Simulation summary

According to transition-state theory on r2SCAN+rVV10, the reaction MoF6 → MoF5* + F* on clean (111) surface of rhodium (0.99 nm² cell, gas at 10 Pa) (remark: this method missed its lab check on sticking probabilities; r2SCAN+rVV10's magnetism here may be an artefact; the product can fall back, so it assumes a further step that takes 1 s) has a log10 of the net rate per site in s⁻¹ at 150 °C, ignoring competing reactions of -2.2, a log10 of the net rate per site in s⁻¹ at 250 °C, ignoring competing reactions of -2.0, a log10 of the net rate per site in s⁻¹ at 350 °C, ignoring competing reactions of -1.8 and a log10 of the net rate per site in s⁻¹ at 450 °C, ignoring competing reactions of -2.6.

According to transition-state theory on rev-vdW-DF2//r2SCAN+rVV10, the reaction Ru(EtCp)2 → C14H17Ru* + H* (by C-H scission, on the surface's metal atoms; Ru(EtCp)2 = bis(ethylcyclopentadienyl)ruthenium) on distorted bare cubic TaN(100) surface (1.54 nm² cell, gas at 10 Pa) (remark: this method missed its lab check on sticking probabilities; a higher saddle may lie on the way; a structure isn't fully relaxed; its electronic state is in doubt; the ideal slab's distortion is peculiar to this cell; with estimated vibrations) has a decadic logarithm of the rate coefficient in s⁻¹ for reaction out of the adsorbed state at 250 °C of 2.4.

At the transition-state theory on optB88-vdW//r2SCAN+rVV10 level, the reaction HfCp(NMe2)3 → C11H22HfN3* + H* (by C-H scission; HfCp(NMe2)3 = (cyclopentadienyl)tris(dimethylamido)hafnium) at a full inhibitor layer of butanoic acid (bound by nPrCOOH → C4H7O2* + ½ H2; 6.1 per nm²), less one molecule per cell, on clean (111) surface of copper (1.48 nm² cell, gas at 10 Pa) (remark: not checked against measurements; a higher saddle may lie on the way; a product has no bond to the surface, and might desorb; an unconfirmed saddle; assumes that the H is carried off; the inhibitors move aside, over an unknown barrier; with estimated vibrations) shows a log10 of the net rate per site in s⁻¹ at 150 °C, ignoring competing reactions of -27.1, a log10 of the net rate per site in s⁻¹ at 250 °C, ignoring competing reactions of -22.4 and a log10 of the net rate per site in s⁻¹ at 350 °C, ignoring competing reactions of -19.2.

At the RPBE//r2SCAN+rVV10 level, an inhibitor layer of tris(dimethylamino)(methyl)silane (bound by SiMe(NMe2)3 → SiC7H20N3* + ½ H2) on clean TiN (100) facet (1.78 nm² cell) (remark: r2SCAN+rVV10 missed its lab check on layers' densities and losses; its electronic state is in doubt; this layer may not form) shows a number of molecules per unit area at saturation (until sites run out or further molecules gain over 0.5 eV less than the first) of 1.7 molecules per nm².